Nb3Ni4Ti [I4mm]; PET-OMat-S (machine-learned potential); transverse elastic wave velocity in the polycrystal: 2.657 km/s; elastic Debye temperature θD: 365.6 K